Computed values

Formula	Symmetry	System	Theory	Remark	Result	experiment
tungsten difluoride dioxide (WO2F2)	Pmc21	nanosheet, number of layers: 1	rev-vdW-DF2	-	distance between the outermost atomic planes 3.688 Å; a 3.886 Å; lattice parameter b 7.703 Å	-
Al6CuPt2	P-3m1	neutral interstitial Cu (Cu_i), 36-atom cell, chemical potentials of the pure elements	DFT (PBEsol)	-	formation enthalpy -0.4 eV	-
TaLu2AsO8	Cm	-	revPBE	-	formation enthalpy -2.6 eV/atom	-
ScInO3	P3m1	(11-20) surface, film 6.7 angstroms in thickness	r2SCAN meta-GGA	-	ionization potential (IP) 5.4 eV	-
Mo3InSe3	P63/m	-	PW91	doubtful: it includes the strain energy of another functional's geometry	formation enthalpy -0.4 eV/atom	-
WNbLiO6	R3	-	DFT (PBE)	-	a 5.253 Å; unit-cell edge length c 13.73 Å	-
BiSbSeTe2	P1	substitutional Pb on the Bi site (PbBi) (next to 1 Se and 5 Te), 1 out of 6	PBE+D3(BJ)	-	a 4.224 Å; lattice parameter b 7.346 Å; unit-cell edge length c 10.28 Å; average distance from the dopant site to its 6 nearest neighbors 3.147 Å; relative change in volume per atom -0.389 %	-
Mg3CdSeS3	Pmm2	-	DFT (PBEsol)	-	ε(0) 8	-
Li2O	Fm-3m	(111) surface, 10.5 Å film	RPBE	doubtful	calculated band gap Eg 3.5 eV	bulk Li2O (Fm-3m): band gap = 8.0 eV (single crystal)
ordered Ga1.5Al0.5O3	Cm	-	DFT-LDA	-	mean atomic volume 10 Å³/atom	-
CaCdZn	Ima2	(010) surface, 4.0 Å film	DFT (PBE)	-	density of states N(E) averaged over approximately EF ± 0.2 eV 0.603 states/eV per atom	-
FeCoPtNi	Cm	-	DFT (PBE)	-	density of states N(E) averaged over approximately EF ± 0.4 eV 0.928 states/eV per atom; near-EF spin polarization -47.53 %; highest spin magnetic moment among all atomic sites 2.716 μB	-